The point defect P_O (3-fold site) in ferroelectric orthorhombic hafnium oxide (1 in 16) was studied in r2SCAN (remark: doubtful: it includes the strain energy of another functional's geometry), where its substitution energy E_sub equals 8.48 eV.

Within PBEsol, the delta′-dititanium nitride(100) surface [I4_1/amd] (4.1 Å film) is found to have a work function of 3.40 eV.

A two-dimensional (2D) nanosheet of PbCdTe2 [P6_3mc] (2 layers) was studied in rVV10, where its average nearest-neighbor distance equals 2.930 Å, its separation of the outermost nuclei along the surface normal equals 14.26 Å and its mean spacing of neighbouring layers equals 8.567 Å.

Na12Zn2SeS7 [P3m1] was studied in PBEsol, where its energy relative to the composition-weighted average of Na6ZnSe4 and Na6ZnS4 in their P63mc forms equals 1.554 meV atom⁻¹.

the CoSbO4(100) surface [I-4m2] (5.9 Å film) was studied in PBE, where its average nearest-neighbor distance equals 1.900 Å, its film thickness t from the outermost nuclear positions equals 4.588 Å and its minimum interatomic distance equals 1.757 Å.

Within PET-OMat-S (machine-learned potential), Fe2PtNi9 [P-3m1] is found to have a VRH shear modulus G of 90.30 GPa, a VRH-averaged elastic modulus E of 232.9 GPa, a single-crystal elastic constant C11 of 332.3 GPa, a single-crystal elastic constant C12 of 121.2 GPa, a single-crystal elastic constant C13 of 100.5 GPa and a single-crystal elastic constant C33 of 349.7 GPa.

Within PBEsol, the NbMo(100) surface [Cmmm] (4.8 Å film) is found to have a density of states N(E) averaged over approximately EF ± 0.2 eV of 1.404 states/eV per atom.

Measurements on SiO2 (hexagonal, P3121) find a band gap of 8.9 eV (direct). Within PBE0@PBE, SiO2 (silica) [Pna2_1] is found to have a theoretical Eg of 8.21 eV.